Simulation summary

Q: What does HISS give for two H sitting in one O vacancy of amorphous In-Ga-Zn oxide having In:Ga:Zn = 1:4:1 (8 electron-trapping sites sampled, Fermi level at the CBM) (remark: a learned potential made the glass; not checked against measurements)?
A: The sites stable in the 0 charge state, as a share of all sites is 88 % and the sites stable in the +2 charge state, as a share of all sites is 12 %.

Q: What does r2SCAN on HSE06 geometries give for a defect pair of a carbon-on-silicon antisite defect and hydrogen at an interstitial site in 4H-carborundum (4H polytype, charge 0, spin 1/2, on the hexagonal site of Si, about Cs symmetry, nucleus: C with 1 C at 1.57 Å and 3 Si at 1.91 to 2.00 Å, 1.57 Å from the atom with the most spin) (remark: in a test radical the isotropic part was over 25% off the all-electron value)?
A: The carbon-13 contact hyperfine coupling is -19.3 MHz and the axial component b of the carbon-13 hyperfine tensor (A∥ = a + 2b) is -0.35 MHz.

Task: estimate the RPBE ΔSCF on r2SCAN+rVV10 geometries result for an F atom (bonded to I, and to Cu of the surface; F-I 2.01 Å, F-surface Cu 2.27 Å; one of 2 alike) of intact adsorbed IF5 on bare Cu(111) (coverage 1.14 per nm²) (remark: its lab check passed, but had no case like this; partly dissociated, with a bond stretched by over 18%).
Answer: F 1s core-level binding energy (CLBE, Fermi-level reference, aligned to one measured peak) 683.63 eV

Q: What does DFT (r2SCAN) give for an In atom (bonded to 5 O; 3.70 Å from the defect) at interstitial H (charge -1; as H on metal; nearest metals In at 1.8 Å, Zn at 2.7 Å, Zn at 2.7 Å, Ga at 2.9 Å and Ga at 3.3 Å) in amorphous InGaZnO4 of low density (5.24 g/cm³) (remark: not checked against measurements; a learned potential made the glass; usually not the lowest form at this charge; without the cell's charged background, about 0.2 eV higher per unit of positive charge; with the core hole its sign may differ)?
A: The In 1s XPS binding energy shift (initial-state approximation) referenced to the mean of all In sites in the defect-free film is 0.23 eV and the initial-state chemical shift of the In 1s XPS binding energy from the same atom's defect-free value is -0.15 eV.

Task: estimate the DFT (r2SCAN) result for gallium monoarsenide (GaAs) in F$\bar{4}$3m (at a constant hydrostatic pressure of 4 GPa).
Answer: unit cell dimension a 5.577 angstrom
Measurements on GaAs (F-43m) find a = 5.65 Å (unstrained).

Q: What does ωB97M-V//ωB97X-D3(BJ) give for the gas-phase dissociation PMe2(SMe) → PMe2 + SMe (remark: not checked against measurements)?
A: The 0 K bond dissociation energy is 2.88 eV.

Q: What does HSE06-D3(BJ)//r2SCAN+rVV10 give for the reaction O-H* + WF6 → O-WF5* + HF (first ligand exchange) on hydroxylated α-Al2O3(0001), with 15.3 bridging OH per nm² (1.37 nm² cell) (remark: not checked against measurements)?
A: The adsorption energy of the reactant before it reacts (negative values mean binding) is -0.83 eV, the net reaction energy including product desorption, from separated reactants to separated products is -0.76 eV, the energy change from the separated reactants to the separated products, at the energetically preferred site found is -0.82 eV, the energy of reaction from isolated reactants to adsorbed products, before any product desorbs is -1.43 eV and the E$_{des}$ (product) is 0.68 eV.

Q: What does transition-state theory on r2SCAN+rVV10 give for the reaction Si-F + H2O → Si-OH + HF of one molecule with one Si-F bond in fluorinated silicate glass (SiOF) containing 7 at.% F (Si$_{36}$F$_{8}$O$_{68}$ cell) (scissile bond 1.58 Å, one site picked for a low-lying TS, Si reaction center bound to 1 F and 3 O, departing F bound to 1 Si) (remark: not checked against measurements; the glass is a bond-switching model; no tunnelling or back reaction)?
A: The decadic logarithm of the kinetic prefactor in s⁻¹ with the zero-point vibrational term at 25 °C is 14.2, the log₁₀ k (k in s⁻¹, from the reactant complex, 400 °C) is 10.5, the log10(r/s⁻¹) for the per-bond rate r at 400 °C and an equilibrium gas pressure of 1 bar is -0.2, the decadic logarithm of the kinetic prefactor in s⁻¹ with the zero-point vibrational term at 400 °C is 13.4, the log₁₀ k (k in s⁻¹, from the reactant complex, 900 °C) is 11.5 and the log10(r/s⁻¹) for the per-bond rate r at 900 °C and an equilibrium gas pressure of 1 bar is 1.9.

Q: What does LAK on r2SCAN geometries give for a Zn atom (bonded to 5 O; 3.96 Å from the defect) at interstitial H (charge -1; as H on metal; nearest metals Ga at 1.8 Å, In at 2.0 Å, In at 2.7 Å, In at 3.0 Å and Ga at 3.0 Å) in amorphous phase of In-Ga-Zn-O with 2:2:1 cation stoichiometry (remark: such values missed their lab check; a learned potential made the glass; usually not the lowest form at this charge; the sign means little, as η is near 1)?
A: The nuclear quadrupole coupling constant C_Q of ⁶⁷Zn is -10.0 MHz.

Task: estimate the HSE06 on r2SCAN geometries result for an In atom (bonded to 5 O; 3.86 Å from the defect) at an O vacancy holding one H (charge -1; as H on metal; the missing O was bonded to 3 In; nearest metals In at 2.1 Å, In at 2.4 Å, In at 2.5 Å, In at 3.2 Å and In at 3.6 Å) in a-In$_{2}$O$_{3}$ (remark: such values missed their lab check, which had only other elements; a learned potential made the glass; it may ionize in a larger cell; metals trap two of the electrons, and in HSE06 such forms are almost never as stable as charge +1; includes a lasting rearrangement of the glass; the sign means little, as η is near 1).
Answer: indium-115 quadrupolar coupling C_Q -140 MHz

Task: estimate the PBEsol + Boltzmann transport with a constant relaxation time result for BaPd$_{2}$Sb$_{2}$ in I4/mmm (cell and coordinates from the r²SCAN meta-GGA) (remark: the same calculation in r2SCAN missed its lab check on Hall coefficients for a constant mean free path; without dispersion, so weakly bound layers or chains may lie too far apart).
Answer: ordinary Hall coefficient R$_{0}$ at 295 K in a weak field parallel to a (negative for electron-like carriers) 2.63 ×10⁻¹⁰ m³/C, R$_{H}$ (ordinary, B → 0, B ∥ c, T = 295 K, negative if electron-like) -0.996 ×10⁻¹⁰ m³/C and low-field ordinary Hall constant at 295 K, averaged over field directions (positive if hole-like) 1.42 ×10⁻¹⁰ m³/C

Q: What does ωB97X-D3(BJ) give for gaseous SiH(OH)2 (name: hydridodihydroxosilicon)?
A: The lowest spin population of any hydroxido ligand from Hirshfeld analysis is 0.09 and the highest Hirshfeld spin population ρ$_{spin}$ on a single OH ligand is 0.10.

Q: What does DFT (r2SCAN) give for S at the coincidence interface of Cu(111) with N-terminated WC-type TaN(0001) (substituting for Cu 1.4 Å from the interface plane, one solute atom per 0.66 nm², matched at 4:3 surface cells, rotated by 30°, TaN strained by -0.6% and -0.6%) (remark: not checked against measurements; an idealized interface, with no sites tried inside the TaN)?
A: The energy change on moving the solute from a substitutional site in bulk Cu to the segregation site is 0.17 eV.

Task: estimate the DFT (r2SCAN) result for interstitial calcium diffusion in β-gallium sesquioxide in C2/m (path: the lowest for long-range travel along one line, charge +2) (remark: a rival form or path lies close; not checked against measurements).
Answer: pressure derivative of the migration barrier, dE_m/dP 4.3 Å³, slope of migration energy vs. tensile biaxial strain in the (001) plane -189 meV/% and strain derivative of the migration barrier for uniaxial stress along [100] (tensile strain positive) -114 meV/%

Task: estimate the LC-ωPBE-D3(BJ)/SMD//B3LYP-D4 with no outer waters result for the aqueous conversion of [CuF2(H2O)4] (octahedral, doublet) to [CuF2(H2O)3] (square pyramidal, doublet) (liquid water as the balancing species) (remark: not checked against measurements).
Answer: standard Gibbs free energy change at 25 °C -11.9 kJ/mol

Task: estimate the transition-state theory on ωB97M-V//r2SCAN+rVV10 result for the reaction O-[C3H9Si]* + HfCpCl3 → O-Hf(C5H5)Cl2* + [C3H9Si]Cl (HfCpCl3 = trichloro(cyclopentadienyl)hafnium) at a full inhibitor layer of (dimethylamino)trimethylsilane (bound by SiMe3(NMe2) + H* → SiC3H9* + C2H7N; 2.8 per nm²) on amorphous SiO$_{2}$ surface with an OH density of 4.1 nm⁻² (surface cell area 1.45 nm², p = 10 Pa) (remark: not checked against measurements; one patch of a glass that a learned potential made; the slab has a lower form; with estimated vibrations).
Answer: base-10 logarithm of the per-site net rate in s⁻¹ at 150 °C, assuming no competing reactions -16.5, base-10 logarithm of the per-site net rate in s⁻¹ at 250 °C, assuming no competing reactions -13.8 and base-10 logarithm of the per-site net rate in s⁻¹ at 350 °C, assuming no competing reactions -12.0

Task: estimate the r2SCAN+rVV10 result for the reaction H* + H* → H2(g) (recombinative desorption) at neighbouring atoms of two dimers in one row (Si-H and Si-H) on otherwise clean Si(001)-2×1, calculated in a cell of four dimers (surface supercell of 1.18 nm²) (remark: a bare dimer is flat rather than buckled in some state; a state with two lone dangling bonds may have a lower, spin-polarized form).
Answer: difference in zero-point energy between the separated products and the reactant state (products minus reactant) -0.16 eV

Task: estimate the r2SCAN+rVV10 result for an isolated Ar atom on suspended monolayer h-BN with one N monovacancy (saddle-point configuration for permeation, upper denotes one of the optimized defect's two different faces).
Answer: highest harmonic normal-mode frequency of the guest with all host atoms fixed 320 cm⁻¹, ω$_{harm}$ of the guest (2nd highest mode, fixed sheet) 300 cm⁻¹ and magnitude of the imaginary frequency along the path for a fixed sheet 159 cm⁻¹

Task: estimate the transition-state theory on optB88-vdW//r2SCAN+rVV10 (no better than guessing on published processes) result for the initial uptake of RuO4 after the inhibitor butylphosphonic acid (100 Pa; a full layer wherever it stays) on pristine TiN(100) against an amorphous SiO$_{2}$ surface carrying 4.1 OH groups per nm² (P$_{prec}$ = 10 Pa) (remark: r2SCAN+rVV10 missed its lab check on sticking probabilities; first steps on ideal surfaces, not a film's selectivity; one patch of a glass that a learned potential made; the slab has a lower form; this approach missed its lab check on selectivity; uptake on TiN(100) is rough).
Answer: orders of magnitude in uptake-rate ratio, TiN(100) over SiO$_{2}$, at 150 °C -2.9, orders of magnitude in uptake-rate ratio, TiN(100) over SiO$_{2}$, at 250 °C -2.6 and orders of magnitude in uptake-rate ratio, TiN(100) over SiO$_{2}$, at 350 °C -1.7

Q: What does r2SCAN+rVV10//rev-vdW-DF2 give for Ru(C6H6)(tmm) adsorbed on Ru(0001) (tmm: trimethylenemethane) (remark: the same calculation in rev-vdW-DF2 missed its lab check on binding energies)?
A: The harmonic free energy of adsorption at 10 Pa and 200 °C is -0.88 eV, the harmonic free energy of adsorption at 10 Pa and 300 °C is -0.62 eV and the harmonic free energy of adsorption at 10 Pa and 400 °C is -0.37 eV.

Q: What does LC-ωPBE-D3(BJ)/SMD//B3LYP-D4 give for the aqueous cleavage of the Si-N bond of Si(OSiH3)(NH2)2-NHSiH3 (a cluster model of silicon oxynitride) by water (helped by H3PO4) (3 further explicit waters, etchant at 1 mol/L, associative path) (remark: this method missed its lab check; the change with temperature is unreliable; probably overstates the barrier, as another protonated group would leave first; ωB97M-V's Si-N barriers are far below those from measured etch rates)?
A: The log10 k (Eyring, per bond, k in s⁻¹, 80 °C, 1 M etchant) is -1.8 and the log10 k (Eyring, per bond, k in s⁻¹, 160 °C, 1 M etchant) is 1.1.

Task: estimate the B2GP-PLYP-D3(BJ)//ωB97X-D3(BJ) result for the removal of one iodine atom from an isolated SbCl$_{2}$I molecule to leave SbCl$_{2}$ (remark: not checked against measurements).
Answer: 0 K bond dissociation energy 2.17 eV

Q: What does DD-PBE0 give for nitrogen substituting for oxygen in amorphous indium gallium zinc oxide (In:Ga:Zn = 3:1:1) (site average, E$_{F}$ at the conduction-band edge, referenced to ½N$_{2}$ and ½O$_{2}$) (remark: a learned potential made the glass; not checked against measurements, and a related check on crystals missed; a single hole may be bound too weakly)?
A: The E$_{form}$, charge state 0 is 4.66 eV.

Task: estimate the ωB97X-D3(BJ) result for the gas-phase reaction HfI4 + Si(OSiH3)3 → HfI3 + SiI(OSiH3)3 (second reactant: a molecular model of an E′ centre, which is a threefold Si with an unpaired electron; surface modeled: silica).
Answer: r(Hf–I) of the reacting bond in the first reactant 2.64 angstrom, Mayer bond order of the reacting Hf-I bond in the first reactant 1.26 and Hirshfeld stockholder charge of the first reactant's hafnium atom 0.39 e